the gas-phase ligand exchange TiH(N(CH3)2)2Cl + SiH4 → TiH2(N(CH3)2)2 + SiH3Cl was studied in ωB97X-D3(BJ), where its relative entropy ΔS of the singlet TS in step 1 of 2 at 298 K and 1 bar (separated reactants as zero) equals -158.2 J/(mol K) and its zero-point vibrational energy (ZPVE) of the transition state relative to the separated reactants for singlet step 1 of 2 equals 7.0 kJ/mol.
Within rev-vdW-DF2, an ordered monolayer of the amine C8H19N (R-NH2 → RNH2*, R = octyl) on bare (110) surface of RuO₂ (5.1 molecules per nm², 2 per cell) (remark: r2SCAN+rVV10's magnetism here may be an artefact; without spin, though the layer may be magnetic) is found to have a n(gauche) for the tail bonds of 1 per cell, an average number of bonds to the surface of 1 per molecule and a mean N_ads–Ru_surf bond length of 2.21 Å.
An O atom (bonded to 2 Ga and 1 Zn; 3.46 Å from the defect) at interstitial H (charge -1; as H on metal; nearest metals Ga at 1.6 Å, Zn at 1.8 Å, Ga at 2.9 Å, Ga at 3.2 Å and Zn at 3.2 Å) in amorphous Ga-Zn oxide (Ga:Zn = 2:1) was studied in LAK on r²SCAN geometries (remark: such values missed their lab check; a learned potential made the glass; usually not the lowest form at this charge), where its ¹⁷O quadrupole coupling C_Q (eQV_zz/h) equals 4.65 MHz.
Within hybrid DFT (HSE06), a W–Al defect pair (W(Hf)–Al(Hf)) in ordered Hf₀.₅Zr₀.₅O₂ (space group Pc, no. 7) (polar orthorhombic phase, Hf and Zr in alternate (001) planes, charge 0, spin 1/2, about C1 symmetry, nucleus: Al with 6 O at 1.89 to 2.13 Å, part of the defect, 3.76 Å from the atom with the most spin) (remark: the isotropic part lacks core polarization) is found to have a ²⁷Al isotropic hyperfine coupling constant of -0.28 MHz and a ²⁷Al anisotropic hyperfine constant b (A∥ = a + 2b) of 0.37 MHz.
Within ωB97M-V//r²SCAN+rVV10 with a CCSD(T) cluster correction, the reaction Ge-H* + AlCl3 → Ge-Cl* + AlHCl2 (ligand's swap with surface hydrogen) on H-terminated Ge(100)-(2×1) with one H per dimer atom (1.28 nm² cell) (remark: not checked against measurements) is found to have an energy of adsorption before reaction, with negative values for bound states of -0.88 eV, a reaction energy from separated reactants to separated products of 0.78 eV, a product-complex energy relative to the separated reactants (products adsorbed, not yet desorbed) of -0.33 eV and a product desorption energy of 1.11 eV.
interstitial O at the Σ7 (321)[-111] symmetric tilt grain boundary in bcc W (one O atom per 0.38 nm² of boundary, pulled along its normal at 0 K with the lateral lattice held, 60-site bicrystal 5.5 Å across at its narrowest with boundaries 13 Å apart, strain counted from the clean bicrystal's length, tension positive) was studied in RPBE (remark: not fully relaxed), where its σnn(ε = 15%) equals 13.2 GPa and its σnn(ε = 18%) equals 14.2 GPa.
CoF on Co/Si-terminated CoSi₂(110) was studied in optB88-vdW//rev-vdW-DF2 (remark: the same calculation in rev-vdW-DF2 missed its lab check; some starts fell apart, so it may be short-lived), where its ΔEf (vs. Co(s), HF(g), H₂(g)) equals -0.05 eV.
A Si dangling bond (backed by two Si and one Ge, a model of the Pb1 centre) near the interface of SiO₂ on Si₀.₇₅Ge₀.₂₅(001) with the in-plane lattice parameter of the Si₀.₇₅Ge₀.₂₅ fixed to that of Si (1.0 Å into the Si0.75Ge0.25 from interface 1, total charge 0, reaction: Si-F → bare Si + F in a nearby bond) was studied in HISS + transition-state theory with a kT/h prefactor (remark: one path at one site in one model; the bonds that change differ from those named; not checked against measurements), where its log10 of the forward rate per second at 125 °C equals -18.0, its log10 of the forward rate per second at 400 °C equals -5.1, its log₁₀(kr / s⁻¹) at 125 °C equals 8.4 and its log₁₀(kr / s⁻¹) at 400 °C equals 10.5.
Within r²SCAN-D4/SMD//B3LYP-D4, the rupture of the Nb–N bond of NbO(OH)₂-NHNbO(OH)₂ (a molecular model of the oxidised surface of niobium nitride) by the HF₂⁻ anion in water (3 further explicit waters, etchant at 1 mol/L, a path on which the metal first binds the new group) (remark: this method missed its lab check; includes the metal's uptake of water; the metal may hold too few waters; forms with a further bridge, which can be much lower, were left out) is found to have a relative Gibbs energy of the pre-reactive complex (25 °C, separated reactants as zero) of -81.8 kJ/mol, a free energy of the Nb–F bond-forming transition state TS1 relative to the isolated reactants at 25 °C of -63.4 kJ/mol, a second-intermediate free energy referenced to the free reactants (bond not yet broken, entering group other than water bonded to the metal, 25 °C) of -132.3 kJ/mol and a G_rel of the product complex (25 °C, reference: infinitely separated reactants) of -185.2 kJ/mol.
Within optB88-vdW//rev-vdW-DF2, the reaction ScCp3* + H* → ScCp2* + CpH* on Al/Sc-terminated Al3Sc(111) precovered with 6.9 H per nm² (2.03 nm² cell) (remark: the same calculation in rev-vdW-DF2 missed its lab check on clean surfaces' barriers; the surface itself rearranges; the search may have missed a lower arrangement of the layer; a lower path, on which other bonds change too, may exist; only an estimate, as no saddle converged) is found to have an Ea relative to separately adsorbed reactants of 2.04 eV.
The band of the antisymmetric C-H stretch of CH3 bonded to Ru (2 modes per cell) at the reacting site after the step InMe3 → InMe2* + Me* on (2×2)-O/Ru(0001), 0.25 ML in hcp hollow sites (1.0 nm² cell) was studied in r²SCAN+rVV10 (remark: such values missed their lab check in r2SCAN+rVV10; the product may have lower forms), where its harmonic vibrational frequency of the band's lowest mode equals 3026 cm⁻¹ and its ω_harm (highest mode of the band) equals 3061 cm⁻¹.
gaseous Hf(NMe2)3(OH) (name: tris(dimethylamido)(hydroxo)hafnium) was studied in binary-encounter-Bethe (BEB) theory on G0W0 levels//ωB97X-D3(BJ) (remark: not checked against measurements), where its peak value of the total electron ionisation cross-section Q_ion equals 33.7 Å² and its position of the maximum in the electron ionisation cross-section equals 74 eV.
the surface reaction Ta(CH₃O)₅(NH)* → Ta(CH₃O)₅* + NH* on the N termination of ε-phase TaN(101̄1) was studied in harmonic transition-state theory on optB88-vdW//rev-vdW-DF2 (remark: the same calculation in rev-vdW-DF2 missed its lab check on barriers; a much lower path may exist), where its log10 of the forward rate constant in s⁻¹ at 200 °C equals -4.9, its log10 of the forward rate constant in s⁻¹ at 300 °C equals -1.5, its log10 of the forward rate constant in s⁻¹ at 400 °C equals 0.8 and its log10(k_rev/s⁻¹) at 300 °C, per site at unit coverages equals -11.1.
the reaction RuH2(PF3)4(g) + AlH(CH3)2(g) → RuAl(s) + 4 PF3(g) + 1/2 H2(g) + 2 CH4(g) was studied in RPBE//rev-vdW-DF2 (remark: this method missed its lab check, putting depositions too far uphill), where its reaction energy (electronic) equals -1.42 eV, its ΔrG at 200 °C, pi = 1 bar for every gas equals -4.40 eV, its ΔrG at 300 °C, pi = 1 bar for every gas equals -5.00 eV and its ΔrG at 400 °C, pi = 1 bar for every gas equals -5.59 eV.
An O–B defect pair (Oᵢ–B(Si)) in 4H-silicon carbide (4H polytype, charge 0, C1 but nearly Cs symmetry, local vibrational mode: the 2nd highest of 3) was studied in DFT (r2SCAN), where its kinetic energy distribution (KED) fraction for the B atom in the defect equals 0.49, its mode KE fraction on one C at 1.59 Å from defect B (higher of 2 values) equals 0.21, its mode KE fraction on one C at 1.59 Å from defect B (lower of 2 values) equals 0.19 and its tilt of the defect B atom's oscillation direction away from the c-axis equals 90 deg.
the Ta(CH₃O)₅···HCOOH precursor complex on the gas-phase protolysis pathway to Ta(CH₃O)₄(HCOO) + CH₃OH (singlet) was studied in ωB97M-V//ωB97X-D3(BJ) (remark: not checked against measurements), where its enthalpy relative to the separated reactants at 298 K equals -37.4 kJ/mol.